Relaxed structures from a DFT study of these cases:
- tricarbonyl(trimethylenemethane)ruthenium adsorbed on Ge(100)-(2×1), with one H on each dimer atom
- the reaction Ge-H* + Ru(tmm)(CO)3 → Ge-Ru(CO)3(tmm·H)* (Ru(tmm)(CO)3 = tricarbonyl(trimethylenemethane)ruthenium) on Ge(100)-(2×1), with one H on each dimer atom
- the reaction Ru(tmm)(CO)3 → Ru(tmm)(CO)2* + CO (Ru(tmm)(CO)3 = tricarbonyl(trimethylenemethane)ruthenium) on Ge(100)-(2×1), with one H on each dimer atom

They can include metastable forms and reference structures, such as a clean host or a free molecule. Learned potentials proposed many of the starting structures, and made any amorphous part.

A slab (C7Ge56H30O3Ru), relaxed in r2SCAN+rVV10 with the first 32 atoms held:
97
Lattice="11.3135 0 0 0 11.3135 0 0 0 30" pbc="T T F"
H 3.677 0.848 6.007
H 9.331 0.846 6
H 4.808 1.98 6.007
H 10.467 1.982 6
H 0.846 3.674 6
H 6.505 3.677 6.007
H 1.982 4.811 6
H 7.637 4.808 6.007
H 3.674 6.503 6
H 9.334 6.505 6.007
H 4.811 7.639 6
H 10.465 7.637 6.007
H 0.848 9.334 6.007
H 6.503 9.331 6
H 1.98 10.465 6.007
H 7.639 10.467 6
Ge 2.828 0 6.937
Ge 8.485 0 6.937
Ge 0 2.828 6.937
Ge 5.657 2.828 6.937
Ge 2.828 5.657 6.937
Ge 8.485 5.657 6.937
Ge 0 8.485 6.937
Ge 5.657 8.485 6.937
Ge 1.414 1.414 8.352
Ge 7.071 1.414 8.352
Ge 4.243 4.243 8.352
Ge 9.899 4.243 8.352
Ge 1.414 7.071 8.352
Ge 7.071 7.071 8.352
Ge 4.243 9.899 8.352
Ge 9.899 9.899 8.352
Ge 11.292 0.021 9.758
Ge 8.506 2.807 9.758
Ge 2.807 2.851 9.756
Ge 0.023 5.635 9.757
Ge 5.634 5.679 9.759
Ge 2.851 8.462 9.758
Ge 8.462 8.507 9.757
Ge 5.679 11.291 9.757
Ge 4.243 1.415 11.08
Ge 7.07 4.243 11.085
Ge 9.899 7.071 11.081
Ge 1.415 9.899 11.084
Ge 9.899 1.414 11.252
Ge 1.417 4.245 11.253
Ge 4.243 7.071 11.256
Ge 7.069 9.897 11.253
Ge 2.831 0 12.443
Ge 5.654 2.829 12.444
Ge 8.485 5.66 12.444
Ge 0 8.482 12.443
Ge 0.002 2.83 12.708
Ge 2.83 5.657 12.717
Ge 5.657 8.484 12.718
Ge 8.483 11.311 12.708
Ge 1.498 1.336 13.995
Ge 6.987 1.492 13.996
Ge 4.323 4.159 14.007
Ge 9.821 4.326 13.996
Ge 7.156 6.991 14.007
Ge 1.33 7.151 14.004
Ge 9.978 9.815 13.995
Ge 4.163 9.984 14.004
Ge 7.964 3.35 15.25
Ge 6.202 5.112 15.249
Ge 2.287 9.027 15.244
Ge 0.525 10.789 15.248
Ge 5.125 0.535 15.26
Ge 3.36 2.293 15.261
Ge 10.78 6.189 15.26
Ge 9.021 7.953 15.261
H 5.499 0.179 16.709
H 2.983 2.648 16.708
H 8.336 2.979 16.696
H 5.843 5.471 16.7
H 11.136 5.813 16.707
H 8.668 8.33 16.709
H 2.651 8.664 16.692
H 0.155 11.159 16.696
O 5.817 8.648 17.045
O 2.665 5.503 17.084
C 5.241 8.067 17.845
C 3.256 6.088 17.871
Ru 4.229 7.113 19.157
H 1.674 8.378 19.239
H 2.976 9.675 19.222
C 5.553 5.787 19.546
C 2.672 8.682 19.53
O 6.342 5.002 19.812
H 4.973 9.436 20.647
H 1.924 6.399 20.688
C 3.256 8.112 20.703
C 2.92 6.742 20.94
C 4.63 8.445 20.917
H 3.415 6.215 21.745
H 5.166 7.957 21.721

A slab (C7Ge56H30O3Ru), relaxed in r2SCAN+rVV10 with the first 32 atoms held:
97
Lattice="11.3135 0 0 0 11.3135 0 0 0 30" pbc="T T F"
H 3.677 0.848 6.007
H 9.331 0.846 6
H 4.808 1.98 6.007
H 10.467 1.982 6
H 0.846 3.674 6
H 6.505 3.677 6.007
H 1.982 4.811 6
H 7.637 4.808 6.007
H 3.674 6.503 6
H 9.334 6.505 6.007
H 4.811 7.639 6
H 10.465 7.637 6.007
H 0.848 9.334 6.007
H 6.503 9.331 6
H 1.98 10.465 6.007
H 7.639 10.467 6
Ge 2.828 0 6.937
Ge 8.485 0 6.937
Ge 0 2.828 6.937
Ge 5.657 2.828 6.937
Ge 2.828 5.657 6.937
Ge 8.485 5.657 6.937
Ge 0 8.485 6.937
Ge 5.657 8.485 6.937
Ge 1.414 1.414 8.352
Ge 7.071 1.414 8.352
Ge 4.243 4.243 8.352
Ge 9.899 4.243 8.352
Ge 1.414 7.071 8.352
Ge 7.071 7.071 8.352
Ge 4.243 9.899 8.352
Ge 9.899 9.899 8.352
Ge 11.293 0.023 9.757
Ge 8.511 2.806 9.758
Ge 2.804 2.851 9.757
Ge 0.021 5.633 9.759
Ge 5.635 5.679 9.756
Ge 2.85 8.465 9.759
Ge 8.463 8.506 9.758
Ge 5.678 11.291 9.758
Ge 4.236 1.412 11.082
Ge 7.074 4.244 11.079
Ge 9.899 7.069 11.085
Ge 1.415 9.903 11.085
Ge 9.906 1.417 11.255
Ge 1.41 4.239 11.256
Ge 4.243 7.069 11.251
Ge 7.072 9.899 11.252
Ge 5.656 2.828 12.43
Ge 8.483 5.656 12.45
Ge 0.001 8.487 12.441
Ge 2.824 0.004 12.455
Ge 0.002 2.828 12.73
Ge 2.825 5.655 12.708
Ge 5.657 8.483 12.71
Ge 8.493 11.312 12.706
Ge 1.498 1.331 14.031
Ge 6.992 1.495 13.98
Ge 4.329 4.16 13.988
Ge 9.813 4.329 14.016
Ge 7.152 6.992 14.005
Ge 1.331 7.154 13.994
Ge 9.986 9.817 14
Ge 4.159 9.973 13.999
Ge 5.147 0.516 15.245
Ge 7.925 3.364 15.248
Ge 3.396 2.286 15.253
Ge 6.173 5.135 15.259
Ge 10.78 6.203 15.258
Ge 9.013 7.962 15.263
Ge 2.301 9.006 15.263
Ge 0.534 10.768 15.274
H 5.528 0.152 16.69
H 3.093 2.665 16.713
H 8.26 2.962 16.694
H 5.786 5.497 16.701
H 11.17 5.841 16.697
H 8.641 8.342 16.706
H 2.679 8.622 16.703
H 0.147 11.117 16.719
H 10.554 2.889 16.759
H 1.019 3.251 17.05
C 0.071 2.92 17.453
O 8.457 5.435 18.411
H 9.234 1.717 18.468
C 0.065 2.026 18.57
C 9.353 4.844 18.813
C 10.088 1.775 19.131
H 2.086 2.545 19.159
O 1.568 6.158 19.226
C 0.799 5.316 19.312
Ru 10.876 3.86 19.416
C 1.113 2.236 19.518
H 10.021 1.204 20.049
H 1.1 1.676 20.445
C 10.519 3.984 21.293
O 10.31 4.016 22.417

A slab (C7Ge56H30O3Ru), relaxed in r2SCAN+rVV10 with the first 32 atoms held:
97
Lattice="11.3135 0 0 0 11.3135 0 0 0 30" pbc="T T F"
H 3.677 0.848 6.007
H 9.331 0.846 6
H 4.808 1.98 6.007
H 10.467 1.982 6
H 0.846 3.674 6
H 6.505 3.677 6.007
H 1.982 4.811 6
H 7.637 4.808 6.007
H 3.674 6.503 6
H 9.334 6.505 6.007
H 4.811 7.639 6
H 10.465 7.637 6.007
H 0.848 9.334 6.007
H 6.503 9.331 6
H 1.98 10.465 6.007
H 7.639 10.467 6
Ge 2.828 0 6.937
Ge 8.485 0 6.937
Ge 0 2.828 6.937
Ge 5.657 2.828 6.937
Ge 2.828 5.657 6.937
Ge 8.485 5.657 6.937
Ge 0 8.485 6.937
Ge 5.657 8.485 6.937
Ge 1.414 1.414 8.352
Ge 7.071 1.414 8.352
Ge 4.243 4.243 8.352
Ge 9.899 4.243 8.352
Ge 1.414 7.071 8.352
Ge 7.071 7.071 8.352
Ge 4.243 9.899 8.352
Ge 9.899 9.899 8.352
Ge 11.29 0.022 9.757
Ge 2.807 2.85 9.758
Ge 8.507 2.806 9.757
Ge 0.021 5.635 9.758
Ge 5.635 5.68 9.757
Ge 2.851 8.463 9.757
Ge 8.463 8.508 9.759
Ge 5.679 11.291 9.759
Ge 4.243 1.413 11.084
Ge 7.07 4.242 11.081
Ge 9.898 7.071 11.084
Ge 1.414 9.899 11.081
Ge 9.896 1.412 11.253
Ge 1.413 4.242 11.253
Ge 4.244 7.072 11.253
Ge 7.072 9.901 11.256
Ge 5.658 2.828 12.444
Ge 8.482 5.656 12.444
Ge 0 8.487 12.444
Ge 2.827 11.311 12.444
Ge 8.485 0 12.72
Ge 11.31 2.825 12.71
Ge 2.829 5.658 12.708
Ge 5.658 8.487 12.714
Ge 1.492 1.329 13.998
Ge 6.989 1.501 14.007
Ge 4.324 4.163 13.996
Ge 9.814 4.321 13.998
Ge 7.149 6.987 14.004
Ge 1.335 7.153 13.996
Ge 9.986 9.817 14.007
Ge 4.159 9.979 14.004
Ge 5.111 0.544 15.246
Ge 10.788 6.181 15.25
Ge 9.024 7.943 15.248
Ge 3.349 2.306 15.251
Ge 7.949 3.367 15.263
Ge 6.184 5.126 15.26
Ge 2.298 9.012 15.26
Ge 0.538 10.777 15.263
H 5.469 0.179 16.696
H 2.979 2.675 16.699
H 8.322 3.015 16.713
H 5.808 5.485 16.707
H 11.16 5.811 16.698
H 8.659 8.304 16.697
H 2.658 8.635 16.707
H 0.188 11.147 16.714
O 8.671 0.165 16.837
O 5.513 8.347 17.361
C 8.131 10.972 17.711
C 6.149 9.011 18.043
H 9.813 8.824 19.182
Ru 7.257 10.095 19.164
H 8.515 7.545 19.415
C 5.969 0.157 19.503
C 8.841 8.564 19.582
O 5.213 0.982 19.738
H 9.676 10.956 20.411
C 8.352 9.266 20.728
C 8.706 10.651 20.782
H 6.636 7.959 20.958
C 7.001 8.97 21.088
H 8.275 11.27 21.559
H 6.531 9.55 21.872

A slab (C7Ge56H30O3Ru), relaxed in r2SCAN+rVV10 with the first 32 atoms held:
97
Lattice="11.3135 0 0 0 11.3135 0 0 0 30" pbc="T T F"
H 3.677 0.848 6.007
H 9.331 0.846 6
H 4.808 1.98 6.007
H 10.467 1.982 6
H 0.846 3.674 6
H 6.505 3.677 6.007
H 1.982 4.811 6
H 7.637 4.808 6.007
H 3.674 6.503 6
H 9.334 6.505 6.007
H 4.811 7.639 6
H 10.465 7.637 6.007
H 0.848 9.334 6.007
H 6.503 9.331 6
H 1.98 10.465 6.007
H 7.639 10.467 6
Ge 2.828 0 6.937
Ge 8.485 0 6.937
Ge 0 2.828 6.937
Ge 5.657 2.828 6.937
Ge 2.828 5.657 6.937
Ge 8.485 5.657 6.937
Ge 0 8.485 6.937
Ge 5.657 8.485 6.937
Ge 1.414 1.414 8.352
Ge 7.071 1.414 8.352
Ge 4.243 4.243 8.352
Ge 9.899 4.243 8.352
Ge 1.414 7.071 8.352
Ge 7.071 7.071 8.352
Ge 4.243 9.899 8.352
Ge 9.899 9.899 8.352
Ge 11.292 0.021 9.759
Ge 8.507 2.807 9.758
Ge 2.806 2.851 9.756
Ge 0.021 5.635 9.758
Ge 5.635 5.681 9.758
Ge 2.851 8.464 9.758
Ge 8.462 8.507 9.757
Ge 5.679 11.29 9.757
Ge 4.242 1.412 11.08
Ge 7.071 4.245 11.083
Ge 9.899 7.072 11.083
Ge 1.415 9.899 11.086
Ge 9.899 1.414 11.253
Ge 1.414 4.242 11.252
Ge 4.243 7.073 11.255
Ge 7.071 9.897 11.254
Ge 2.831 0.001 12.447
Ge 5.653 2.829 12.437
Ge 8.487 5.658 12.447
Ge -0.001 8.483 12.445
Ge 0.001 2.828 12.712
Ge 2.826 5.659 12.71
Ge 5.658 8.486 12.719
Ge 8.486 11.31 12.711
Ge 1.495 1.331 14.002
Ge 6.988 1.498 13.99
Ge 4.317 4.158 13.994
Ge 9.822 4.327 14.002
Ge 7.157 6.99 14.008
Ge 1.331 7.152 14.002
Ge 9.983 9.815 14.003
Ge 4.162 9.984 14.009
Ge 6.19 5.109 15.24
Ge 5.121 0.55 15.252
Ge 3.351 2.305 15.261
Ge 7.959 3.353 15.251
Ge 10.788 6.186 15.267
Ge 9.024 7.952 15.268
Ge 2.292 9.018 15.253
Ge 0.53 10.783 15.264
H 5.51 0.214 16.703
H 2.982 2.674 16.706
H 8.323 2.979 16.699
H 5.801 5.458 16.686
H 11.161 5.807 16.709
H 8.649 8.332 16.711
H 2.678 8.633 16.687
H 0.155 11.157 16.707
H 5.847 7.843 17.014
O 2.957 5.651 17.573
H 5.489 9.54 17.624
C 5.693 8.503 17.86
C 3.47 6.381 18.292
H 6.601 6.096 18.599
C 6.326 8.189 19.104
O 2.199 9.826 19.317
C 6.421 6.796 19.406
Ru 4.341 7.651 19.428
C 2.978 8.988 19.353
H 5.74 10.068 20.016
C 5.941 9.02 20.202
H 6.775 6.499 20.385
C 3.813 6.886 21.101
H 6.292 8.77 21.195
O 3.541 6.429 22.113

A slab (C7Ge56H30O3Ru), relaxed in r2SCAN+rVV10 with the first 32 atoms held:
97
Lattice="11.3135 0 0 0 11.3135 0 0 0 30" pbc="T T F"
H 3.677 0.848 6.007
H 9.331 0.846 6
H 4.808 1.98 6.007
H 10.467 1.982 6
H 0.846 3.674 6
H 6.505 3.677 6.007
H 1.982 4.811 6
H 7.637 4.808 6.007
H 3.674 6.503 6
H 9.334 6.505 6.007
H 4.811 7.639 6
H 10.465 7.637 6.007
H 0.848 9.334 6.007
H 6.503 9.331 6
H 1.98 10.465 6.007
H 7.639 10.467 6
Ge 2.828 0 6.937
Ge 8.485 0 6.937
Ge 0 2.828 6.937
Ge 5.657 2.828 6.937
Ge 2.828 5.657 6.937
Ge 8.485 5.657 6.937
Ge 0 8.485 6.937
Ge 5.657 8.485 6.937
Ge 1.414 1.414 8.352
Ge 7.071 1.414 8.352
Ge 4.243 4.243 8.352
Ge 9.899 4.243 8.352
Ge 1.414 7.071 8.352
Ge 7.071 7.071 8.352
Ge 4.243 9.899 8.352
Ge 9.899 9.899 8.352
Ge 11.291 0.022 9.757
Ge 8.507 2.806 9.757
Ge 2.807 2.85 9.758
Ge 0.022 5.636 9.758
Ge 5.635 5.68 9.758
Ge 2.851 8.463 9.757
Ge 8.462 8.508 9.759
Ge 5.679 11.291 9.758
Ge 4.244 1.414 11.084
Ge 7.071 4.243 11.081
Ge 9.899 7.072 11.085
Ge 1.414 9.9 11.082
Ge 9.897 1.413 11.253
Ge 1.415 4.243 11.253
Ge 4.245 7.074 11.254
Ge 7.07 9.898 11.256
Ge 5.659 2.829 12.443
Ge 8.483 5.657 12.444
Ge -0.001 8.489 12.445
Ge 2.829 11.312 12.444
Ge 8.484 -0.001 12.716
Ge 11.312 2.827 12.708
Ge 2.831 5.659 12.709
Ge 5.657 8.486 12.72
Ge 1.493 1.332 13.996
Ge 6.991 1.498 14.004
Ge 4.327 4.165 13.997
Ge 9.816 4.321 13.997
Ge 7.152 6.986 14.007
Ge 1.336 7.156 13.997
Ge 9.982 9.821 14.006
Ge 4.157 9.981 14.007
Ge 5.113 0.546 15.247
Ge 10.789 6.182 15.25
Ge 9.027 7.944 15.25
Ge 3.351 2.308 15.251
Ge 7.955 3.36 15.261
Ge 6.19 5.12 15.261
Ge 2.291 9.02 15.262
Ge 0.533 10.785 15.261
H 5.478 0.189 16.696
H 2.98 2.678 16.698
H 8.331 3 16.708
H 5.816 5.473 16.71
H 11.16 5.81 16.698
H 8.665 8.306 16.7
H 2.643 8.645 16.711
H 0.179 11.162 16.708
O 5.492 8.33 16.914
O 8.668 0.138 17.256
C 6.02 8.888 17.763
C 8.021 10.844 17.979
H 8.151 7.202 19.229
Ru 6.951 9.79 19.164
H 9.474 8.469 19.378
C 5.619 11.123 19.503
C 8.452 8.178 19.588
O 4.824 0.595 19.742
H 6.063 7.44 20.519
C 7.799 8.723 20.738
C 6.407 8.413 20.847
H 9.16 10.408 20.87
C 8.144 10.077 21.044
H 5.827 8.886 21.628
H 7.603 10.588 21.831

A slab (C7Ge56H30O3Ru), relaxed in r2SCAN+rVV10 with the first 32 atoms held:
97
Lattice="11.3135 0 0 0 11.3135 0 0 0 30" pbc="T T F"
H 3.677 0.848 6.007
H 9.331 0.846 6
H 4.808 1.98 6.007
H 10.467 1.982 6
H 0.846 3.674 6
H 6.505 3.677 6.007
H 1.982 4.811 6
H 7.637 4.808 6.007
H 3.674 6.503 6
H 9.334 6.505 6.007
H 4.811 7.639 6
H 10.465 7.637 6.007
H 0.848 9.334 6.007
H 6.503 9.331 6
H 1.98 10.465 6.007
H 7.639 10.467 6
Ge 2.828 0 6.937
Ge 8.485 0 6.937
Ge 0 2.828 6.937
Ge 5.657 2.828 6.937
Ge 2.828 5.657 6.937
Ge 8.485 5.657 6.937
Ge 0 8.485 6.937
Ge 5.657 8.485 6.937
Ge 1.414 1.414 8.352
Ge 7.071 1.414 8.352
Ge 4.243 4.243 8.352
Ge 9.899 4.243 8.352
Ge 1.414 7.071 8.352
Ge 7.071 7.071 8.352
Ge 4.243 9.899 8.352
Ge 9.899 9.899 8.352
Ge 11.292 0.022 9.758
Ge 2.806 2.849 9.757
Ge 8.507 2.808 9.759
Ge 0.021 5.634 9.757
Ge 5.636 5.68 9.758
Ge 2.853 8.463 9.758
Ge 8.461 8.508 9.758
Ge 5.678 11.29 9.757
Ge 4.242 1.412 11.083
Ge 7.071 4.245 11.086
Ge 9.896 7.07 11.08
Ge 1.417 9.9 11.083
Ge 9.898 1.413 11.253
Ge 1.413 4.242 11.251
Ge 4.247 7.073 11.255
Ge 7.068 9.899 11.255
Ge 2.83 0 12.449
Ge 5.655 2.828 12.442
Ge 8.485 5.66 12.45
Ge -0.001 8.483 12.435
Ge 8.48 0.001 12.712
Ge 11.312 2.828 12.711
Ge 2.832 5.656 12.706
Ge 5.658 8.487 12.723
Ge 1.498 1.337 14.001
Ge 6.985 1.499 14.001
Ge 4.323 4.161 13.996
Ge 9.816 4.321 14.002
Ge 7.156 6.99 14.016
Ge 1.33 7.146 13.987
Ge 9.981 9.816 13.992
Ge 4.161 9.986 14.016
Ge 2.276 9.016 15.242
Ge 5.122 0.546 15.269
Ge 3.355 2.307 15.264
Ge 7.954 3.357 15.264
Ge 6.187 5.118 15.253
Ge 10.798 6.174 15.258
Ge 9.044 7.943 15.255
Ge 0.523 10.788 15.252
H 5.503 0.187 16.713
H 2.978 2.686 16.705
H 8.326 2.982 16.708
H 5.792 5.494 16.686
H 11.175 5.808 16.702
H 8.72 8.324 16.712
H 2.611 8.618 16.69
H 0.149 11.152 16.699
H 4.909 8.724 16.933
H 6.691 8.545 17.347
C 5.675 8.674 17.697
O 2.993 5.781 17.897
C 3.789 6.351 18.491
H 3.302 9.424 18.675
C 5.455 9.351 18.938
O 7.451 5.386 19.091
C 6.561 6.096 19.216
Ru 5.133 7.352 19.416
C 4.103 9.349 19.401
H 7.472 8.974 19.639
C 6.44 9.098 19.943
H 3.89 9.736 20.39
H 6.279 9.482 20.942
C 4.634 6.85 21.195
O 4.336 6.591 22.268

A slab (C6Ge56H30O2Ru), relaxed in r2SCAN+rVV10 with the first 32 atoms held:
95
Lattice="11.3135 0 0 0 11.3135 0 0 0 30" pbc="T T F"
H 3.677 0.848 6.007
H 9.331 0.846 6
H 4.808 1.98 6.007
H 10.467 1.982 6
H 0.846 3.674 6
H 6.505 3.677 6.007
H 1.982 4.811 6
H 7.637 4.808 6.007
H 3.674 6.503 6
H 9.334 6.505 6.007
H 4.811 7.639 6
H 10.465 7.637 6.007
H 0.848 9.334 6.007
H 6.503 9.331 6
H 1.98 10.465 6.007
H 7.639 10.467 6
Ge 2.828 0 6.937
Ge 8.485 0 6.937
Ge 0 2.828 6.937
Ge 5.657 2.828 6.937
Ge 2.828 5.657 6.937
Ge 8.485 5.657 6.937
Ge 0 8.485 6.937
Ge 5.657 8.485 6.937
Ge 1.414 1.414 8.352
Ge 7.071 1.414 8.352
Ge 4.243 4.243 8.352
Ge 9.899 4.243 8.352
Ge 1.414 7.071 8.352
Ge 7.071 7.071 8.352
Ge 4.243 9.899 8.352
Ge 9.899 9.899 8.352
Ge 11.291 0.022 9.757
Ge 8.507 2.807 9.76
Ge 2.804 2.853 9.757
Ge 0.022 5.634 9.759
Ge 5.638 5.677 9.759
Ge 2.851 8.46 9.757
Ge 8.463 8.508 9.757
Ge 5.679 11.292 9.757
Ge 4.244 1.419 11.079
Ge 7.074 4.243 11.092
Ge 9.9 7.072 11.082
Ge 1.414 9.896 11.079
Ge 9.901 1.416 11.254
Ge 1.41 4.24 11.257
Ge 4.241 7.065 11.252
Ge 7.072 9.901 11.252
Ge 2.827 0.003 12.431
Ge 0 8.482 12.443
Ge 5.653 2.831 12.45
Ge 8.487 5.668 12.454
Ge 8.489 0.001 12.711
Ge 11.311 2.829 12.724
Ge 2.826 5.651 12.715
Ge 5.657 8.481 12.703
Ge 1.495 1.321 13.998
Ge 6.991 1.497 13.999
Ge 4.318 4.157 14.015
Ge 9.808 4.329 14.014
Ge 7.144 6.992 14.006
Ge 1.327 7.143 14.001
Ge 9.978 9.811 13.999
Ge 4.164 9.982 13.977
Ge 5.134 0.515 15.248
Ge 2.299 9.023 15.229
Ge 3.366 2.27 15.253
Ge 7.938 3.364 15.266
Ge 6.178 5.131 15.269
Ge 10.81 6.179 15.329
Ge 9.017 7.945 15.253
Ge 0.531 10.772 15.253
O 11.235 2.672 16.621
H 5.502 0.132 16.692
H 2.995 2.601 16.71
H 8.298 2.989 16.713
H 5.805 5.51 16.712
H 8.645 8.331 16.697
H 2.7 8.69 16.679
H 0.172 11.12 16.706
H 11.294 6.896 16.948
C 0.004 3.742 17.028
H 2.765 6.492 17.085
H 2.915 4.696 17.453
C 2.419 5.638 17.654
Ru 0.17 5.476 17.788
C 9.709 5.569 18.455
H 1.407 7.948 18.586
O 8.647 5.634 18.883
C 1.857 5.854 18.947
C 1.096 7.052 19.107
H 1.721 3.734 19.39
C 1.261 4.701 19.555
H 0.542 7.198 20.026
H 0.722 4.818 20.487

A slab (C6Ge56H30O2Ru), relaxed in r2SCAN+rVV10 with the first 32 atoms held:
95
Lattice="11.3135 0 0 0 11.3135 0 0 0 30" pbc="T T F"
H 3.677 0.848 6.007
H 9.331 0.846 6
H 4.808 1.98 6.007
H 10.467 1.982 6
H 0.846 3.674 6
H 6.505 3.677 6.007
H 1.982 4.811 6
H 7.637 4.808 6.007
H 3.674 6.503 6
H 9.334 6.505 6.007
H 4.811 7.639 6
H 10.465 7.637 6.007
H 0.848 9.334 6.007
H 6.503 9.331 6
H 1.98 10.465 6.007
H 7.639 10.467 6
Ge 2.828 0 6.937
Ge 8.485 0 6.937
Ge 0 2.828 6.937
Ge 5.657 2.828 6.937
Ge 2.828 5.657 6.937
Ge 8.485 5.657 6.937
Ge 0 8.485 6.937
Ge 5.657 8.485 6.937
Ge 1.414 1.414 8.352
Ge 7.071 1.414 8.352
Ge 4.243 4.243 8.352
Ge 9.899 4.243 8.352
Ge 1.414 7.071 8.352
Ge 7.071 7.071 8.352
Ge 4.243 9.899 8.352
Ge 9.899 9.899 8.352
Ge 11.291 0.021 9.758
Ge 8.508 2.808 9.76
Ge 2.804 2.854 9.753
Ge 0.022 5.634 9.759
Ge 5.635 5.679 9.758
Ge 2.851 8.464 9.76
Ge 8.465 8.506 9.755
Ge 5.68 11.289 9.757
Ge 4.241 1.418 11.071
Ge 7.072 4.247 11.086
Ge 9.898 7.07 11.083
Ge 1.413 9.899 11.086
Ge 9.901 1.413 11.256
Ge 1.412 4.24 11.255
Ge 4.243 7.07 11.256
Ge 7.078 9.897 11.251
Ge 2.824 0.015 12.435
Ge 5.655 2.825 12.434
Ge 11.312 8.479 12.447
Ge 8.485 5.663 12.452
Ge 11.312 2.828 12.719
Ge 2.824 5.655 12.713
Ge 5.667 8.483 12.709
Ge 8.488 11.31 12.714
Ge 1.497 1.334 14.012
Ge 6.987 1.496 13.992
Ge 4.326 4.157 13.988
Ge 9.818 4.333 14.004
Ge 7.156 6.988 14.022
Ge 1.318 7.141 14.008
Ge 9.991 9.814 14.007
Ge 4.172 9.996 13.968
Ge 2.324 9.019 15.22
Ge 5.126 0.533 15.253
Ge 3.364 2.303 15.262
Ge 7.951 3.353 15.252
Ge 6.177 5.116 15.262
Ge 10.789 6.158 15.333
Ge 9.02 7.966 15.284
Ge 0.546 10.772 15.265
H 0.697 5.31 16.369
H 5.504 0.141 16.692
H 2.997 2.69 16.705
H 8.325 2.948 16.688
H 5.757 5.481 16.693
H 8.643 8.363 16.722
H 2.766 8.676 16.654
H 0.176 11.115 16.715
H 2.594 6.469 17.619
H 0.801 8.204 17.616
C 0.003 3.57 17.845
Ru 11.237 5.466 17.837
O 0.06 2.426 17.879
C 9.34 5.537 17.951
O 8.205 5.62 18.092
C 2.046 5.954 18.398
C 0.295 7.626 18.379
H 10.757 8.103 18.849
H 2.561 5.134 18.884
C 1.04 6.662 19.123
C 0.258 5.844 20
H 0.735 5.018 20.511
H 10.72 6.285 20.504
